Calculated properties

- rutile TiO2 codoped with 1 Mg_Ti and 2 Sb_Ti per 8 f.u., most stable configuration found, fully relaxed cell, orthorhombic Imm2: DD-PBE0 on r2SCAN+rVV10 geometries (remark: not checked against measurements) calculated band gap 3.63 eV
- gaseous HfH(N(CH3)2)3: ωB97X-D3(BJ) dipole moment 2.07 D
- aqueous cleavage of the Ge-S bond of Ge(OH)3-SGeH3 (a cluster model of sulfur-passivated germanium) by water, microsolvated by 3 additional waters, in pure water, associative channel: LC-ωPBE-D3(BJ)/SMD//B3LYP-D4 (remark: this method missed its lab check; the change with temperature is unreliable) log10 of the Eyring rate per bond in s⁻¹ (80 °C, in pure water) -2.6, log10 of the Eyring rate per bond in s⁻¹ (160 °C, in pure water) -1.7
- amorphous InGaZnO4 of low density (5.53 g/cm³), In atom (bonded to 5 O at 2.09 to 2.43 Å), defect-free, quenched sample 1: HSE06 on r2SCAN geometries (remark: such values missed their lab check, which had only other elements; a learned potential made the glass) quadrupole coupling C_Q of ¹¹⁵In -198 MHz
- the reaction AlH(CH3)2Cl* + Rh(CO)2* → Rh(CH3)(CO)2* + AlH(CH3)Cl* on Al/Rh-terminated RhAl(110): rev-vdW-DF2 (remark: this method puts whole depositions too far uphill; a bond is so stretched that an adsorbate may be little more than its pieces) reaction energy (each species adsorbed separately) 0.20 eV
- Al(CH3)Cl(ads) → AlCl(ads) + CH3(ads) on Co(0001): r2SCAN+rVV10//rev-vdW-DF2 (remark: this method puts whole depositions too far uphill) reaction energy (each species adsorbed separately) -0.25 eV
- pristine TiN(100), Ru atom (bonded to 7 C) of intact adsorbed tricarbonyl(1,3-cyclohexadiene)ruthenium, surface concentration Γ = 0.86 nm⁻²: r2SCAN ΔSCF on r2SCAN+rVV10 geometries (remark: its lab check passed, but had no case like this; its calibration, in a metal, may not carry over; less sure for a transition metal in a compound) core-level Ru 3d5/2 binding energy (from the Fermi level, calibrated to one measured line) 281.89 eV
- IrAl in Pm-3m, #221, unsupported (100) film with a thickness of 1.05 nm, made, 7 atomic planes, both outermost planes Al, [010] transport at 300 K: RPBE on rescaled r2SCAN geometries (remark: not checked against measurements) ballistic conductance per width (Fermi level shifted by -0.2 eV) 6.30 G₀/nm, ballistic conductance per width (Fermi level shifted by -0.1 eV) 6.75 G₀/nm, ballistic conductance per width (Fermi level shifted by +0.1 eV) 8.69 G₀/nm, ballistic conductance per width (Fermi level shifted by +0.2 eV) 9.97 G₀/nm
- reaction MoO2Cl2(g) + e⁻ → MoOCl2(g) + O⁻(g): PBE0-D3(BJ)//ωB97X-D3(BJ) (remark: not checked against measurements) thermochemical threshold energy at 0 K 4.49 eV
- Mo3Si in Pm-3n, randomly placed Si vacancies, 3.1 per 100 lattice sites, or 12% of the Si sites: PBEsol density of states at the Fermi level 0.50 states/(eV atom)
- Ta3N5 in Cmcm, #63, S(N), 8f Wyckoff site, 3 Ta neighbours, mean distance 2.01 Å: HSE06 + a hydrogenic model with r2SCAN's band mass (remark: this method missed its lab check) transition level above valence band (+1/0) 2.27 eV, transition level below conduction band (+1/0) 0.00 eV
- PF3 on Si-terminated tetragonal MoSi2(112) at an initial Si adatom coverage of 15.7 × 10¹⁴ cm⁻², 1.65 nm² surface supercell: r2SCAN+rVV10//rev-vdW-DF2 (remark: the same calculation in rev-vdW-DF2 missed its lab check on clean surfaces; the search may have missed a lower arrangement of the layer; the layer is metastable) adsorption energy (negative if bound) -0.76 eV
- reaction of the adsorbed tetramethylethylenediamine complex Ni(tmeda)Cl2 with adsorbed AlCl2 to yield the adsorbates Ni(tmeda)Cl and AlCl3 on NiAl(110) terminated by aluminum and nickel, tmeda: tetramethylethylenediamine: optB88-vdW//rev-vdW-DF2 (remark: this method puts whole depositions too far uphill) reaction energy (each species adsorbed separately) -1.21 eV
- reaction Al(iPr-amd)I2* → Al(iPr-amd)I* + I* on Al-terminated θ-CuAl2(001), iPr-amd: N,N'-diisopropylacetamidinate: optB88-vdW//rev-vdW-DF2 (remark: this method puts whole depositions too far uphill) reaction energy (each species adsorbed separately) -0.43 eV
- alpha-quartz SiO2 in P3221, #154, Mg(Si)-Sn(Si), charge -2, atom: O with 1 Sn at 1.87 Å and 1 Mg at 1.93 Å, 1.9 Å from the defect: HSE06 ΔSCF on r2SCAN geometries (remark: such values missed their lab check) core-level O 1s binding-energy shift (relative to the perfect crystal) -4.43 eV
- 4H-SiC(0001), with one H on each top Si atom, reaction Si-H* + MoO2Cl2 → Si-Cl* + MoHO2Cl, 0.98 nm² cell: ωB97M-V//r2SCAN+rVV10 (remark: not checked against measurements; on the hexagonally stacked one of this polytype's two terraces) reaction energy (from the separated reactants to the adsorbed products) -0.16 eV, reaction energy (from the separated reactants to the separated products) 0.15 eV, desorption energy of the gaseous product 0.31 eV
- Si(100)-(2×1), with one H on each dimer atom, band of the scissor of CH2 bonded to two C (mixed with the antisymmetric deformation of CH3 bonded to O; one mode per cell) at the reacting site after the step Si-H* + Si(nPr)(OMe)3 → Si-Si(nPr)(OMe)2* + MeOH, 1.2 nm² cell: PBEsol (remark: the product may have lower forms) harmonic wavenumber 1398 cm-1
- [Cr(H2O)6]³⁺(aq) + C3H2O4²⁻(aq) ⇌ [Cr(C3H2O4)(H2O)4]⁺(aq) + 2 H2O, ligand, in any protonation state: malonate: LC-ωPBE-D3(BJ)/SMD//B3LYP-D4 with no outer waters (remark: the same calculation in ωB97M-V/SMD missed its lab check; the method's mean absolute error on like measurements is 8.8 log units) log10 of the binding constant at 25 °C 28.0
- reaction Ir(EtCp)(cod)* → Ir(cod)* + (EtCp)* on Ir(111) precovered with 1.2 (EtCp) per nm², 1.61 nm² cell, cod: 1,5-cyclooctadiene: harmonic transition-state theory on rev-vdW-DF2 (remark: this method missed its lab check on clean surfaces' barriers; the barrier may be too high, as the path starts above the reactants' lowest state; any barrier to entering the layer is left out; the saddle is mainly another motion than the bond's breaking; may be too fast, as any rise to the separated fragments isn't counted) log10 of the reaction probability per collision from the gas (300 °C, if the layer doesn't block it) -4.8
- AlN in P63mc, #186, ordered Ga-for-Al substitution (1 per 2 Al sites), wurtzite phase, neutral AlGaN2 cell with P3m1 symmetry, Ga ordered in complete (0001) layers, under uniaxial tensile stress along [0001]: PBEsol (remark: not checked against measurements; earlier instabilities weren't tested) ideal tensile strength (first peak of the true stress) 37.0 GPa, engineering tensile strain at the peak stress 15 %, change in the ideal tensile strength from the pure host's -9.9 %
- reaction SiCl(NH2)(g) + e⁻ → Si(NH2)(g) + Cl⁻(g): B2GP-PLYP-D3(BJ)//ωB97X-D3(BJ) (remark: not checked against measurements) thermochemical threshold energy at 0 K 0.94 eV
- Bi at the Σ11 (113)[1-10] symmetric tilt grain boundary in fcc Cu, one solute atom per 0.85 nm²: r²SCAN (remark: not checked against measurements) free-surface segregation energy from a substitutional site in bulk Cu (negative if bound) (solute at its most stable site on either fracture surface) -3.11 eV
- an N dangling bond (backed by three Ga) near the interface of Al2O3 on Al0.25Ga0.75N(0001), 1.0 Å into the Al0.25Ga0.75N from interface 2, the N face, (000-1), of Al0.25Ga0.75N against Al2O3, total charge 0, reaction: N-H + H′2 → N-H′ + HH′: HSE06 + transition-state theory with a kT/h prefactor (remark: one path at one site in one model; more than one step, with one saddle converged; not checked against measurements) log10 of the zero-point-corrected forward rate per second (at 125 °C) -11.2, log10 of the zero-point-corrected forward rate per second (at 400 °C) -1.1, log10 of the zero-point-corrected reverse rate per second (at 125 °C) -11.2, log10 of the zero-point-corrected reverse rate per second (at 400 °C) -1.1
- encounter complex of RhCl(CO)2 and SiF2 preceding the gas-phase insertion that yields Rh(SiClF2)(CO)2, singlet spin state: PW6B95-D3(BJ)//ωB97X-D3(BJ) (remark: not checked against measurements) enthalpy at 298 K relative to the separated reactants -150.0 kJ/mol
- molecular N2 trapped interstitially in an amorphous In/Ga/Zn oxide, In:Ga:Zn = 1:2:1, void-edge site that at charge 0 holds an end-on N2 molecule, distal N not bonded to a metal, proximal N 2.46 Å from Zn, Fermi energy at the conduction band bottom, N2 gas as reference: r²SCAN (remark: a learned potential made the glass; not checked against measurements; without dispersion; one site in one model) formation energy (charge 0) 0.49 eV
- the third intermediate in the aqueous cleavage of the Si-N bond of Si(NH2)2F-NHSiH3 (a cluster model of silicon nitride) by water, 3 further explicit waters, in pure water, associative path; at this point: adduct: B3LYP-D4/C-PCM Si-N distance (bond to the leaving group) 1.956 Å, Si-O distance (new bond) 1.631 Å, angle between the new bond and the bond to the leaving group 95 degrees
- bare Ru(0001), reaction RuO4 → RuO3* + O* at a full inhibitor layer of hexanethiol (bound by HexSH → C6H13S* + ½ H2; 5.7 per nm²), 1.57 nm² cell, gas at 10 Pa: transition-state theory on rev-vdW-DF2//r2SCAN+rVV10 (remark: not checked against measurements; each molecule is taken to wait as the bound ion; from a constrained structure, not a true saddle; other bonds change too; the adsorbed precursor is ionized, so this holds only at about one per cell; the inhibitors move aside, over an unknown barrier; the top may be a constrained point on the way into the layer; with estimated vibrations) log10 of the net rate per site in s⁻¹, ignoring competing reactions (150 °C) -5.0, log10 of the net rate per site in s⁻¹, ignoring competing reactions (250 °C) -3.9, log10 of the net rate per site in s⁻¹, ignoring competing reactions (350 °C) -3.2
- gas-phase reaction SiH3(vinyl) → SiH2 + C2H4: PBE0-D3(BJ) magnitude of the transition state's imaginary frequency 851 cm-1, Si-H distance in the transition state (breaking bond) 1.570 Å, Si-C distance in the transition state (breaking bond) 2.095 Å, C-H distance in the transition state (forming bond) 1.347 Å
- wurtzite-structure Al0.75Sc0.25N with 16.7% of its cation sites occupied by La, (0001) film, +1% epitaxial strain, one Al28Sc12La8N48 SQS supercell: r2SCAN+rVV10 (remark: not checked against measurements) longitudinal sound speed along c at open circuit 7.53 km/s
- gaseous HfCp(OH)⁻, doublet, anion of: (cyclopentadienyl)(hydroxo)hafnium: ωB97X-D3(BJ) zero-point energy 2.560 eV
- a Si vacancy near the interface of pseudomorphic Si0.5Ge0.5 on Si(001), 0.7 Å into the Si from interface 1, at a site bonded to 1 Ge + 3 Si: TASK (remark: one site in one model; a nearby site is lower; a lower state of another sort isn't counted; the same calculation in HSE06 missed its lab check) effective correlation energy U (charge +1) 0.06 eV
- hydroxylated monoclinic HfO2(-111), with 2.3 terminal OH, 2.3 bridging OH and 2.3 H2O per nm², reaction O-H* + SiMe3(NMe2) → O-SiMe3* + HNMe2 (first ligand exchange), 1.31 nm² surface cell: r2SCAN+rVV10 H-N distance at the transition state (a bond that the reaction forms) 1.03 Å, Si-O distance at the transition state (a bond that the reaction forms) 2.40 Å, O-H distance at the transition state (a bond that the reaction breaks) 1.91 Å, Si-N distance at the transition state (a bond that the reaction breaks) 1.90 Å